Computed values

SiH2(NEt2)2 adsorbed on Si(100)-(2×1), with one OH and one H on each dimer, and every OH on the same side of the row, coverage 0.42 per nm², intact by r2SCAN+rVV10 → net Bader charge on the adsorbate 0.05 e, vacuum level shift on adsorption -0.09 eV
aqueous cleavage of the Si-O bond of Si(CH3)3-OSi(OH)3 (a cluster model of a silylated oxide or low-k film) by H3PO4 with H3O⁺, with 3 extra waters treated explicitly, 1 mol L⁻¹ preassembled etchant, direct pathway involving no adduct by LC-ωPBE-D3(BJ)/SMD//B3LYP-D4 (remark: this method missed its lab check; the change with temperature is unreliable) → log10 of the Eyring rate per bond in s⁻¹ (80 °C, 1 mol/L of preassociated etchant) -3.0, log10 of the Eyring rate per bond in s⁻¹ (160 °C, 1 mol/L of preassociated etchant) -1.9